Calculated properties

Ga2NP (R3m, No. 160) by PBE => density of states within about 0.2 eV of the Fermi level 0.077 states/eV per atom
Ga4AlP5 (R3m, No. 160) by GFN1-xTB (tight binding) => volume 22 Å³/atom
V2Sb3O8 (C2/c, No. 15) by PBE+U => formation energy -2.0 eV/atom
HfZr3N4 (P-6m2, No. 187), -2.25% biaxial strain in the (0001) plane by LDA (remark: doubtful: the k-mesh, or the interpolation on it, may be too coarse) => density of states within about 0.2 eV of the Fermi level 0.293 states/eV per atom